Computed values

Q: What does PBEsol + Landauer transport give for P at the interface of a Σ13 (431)[-111] symmetric tilt bicrystal of fcc Cu (substituting for Cu, 1.02 solute atoms per nm²) (remark: the same calculation in r2SCAN missed its lab check on pure metals' clean boundaries; may not be converged)?
A: The solute-induced increase in specific grain boundary resistance is 0.077 fΩ m², the ASR (area-specific resistance) is 0.218 fΩ m², the mean probability of electron backscattering at the interface is 20.1 % and the Landauer–Büttiker conductance per unit area is 0.9244 ×10¹⁵ S/m².